First-principles data

formula; symmetry; functional; result; experimental value
CsInZr6F26; P3m1; r2SCAN+rVV10; "crystallographic density D_x 4.23 g/cm^3; cohesive energy of the solid 5.71 eV per atom"; -
triclinic GeSe3; P-1; r2SCAN+rVV10; "crystallographic density D_x 4.36 g/cm^3; energy relative to competing phases 76 meV atom⁻¹; cohesive energy of the solid 3.19 eV per atom"; Ge0.25Se0.75 (alloy, amorphous): density 4.35 g/cm³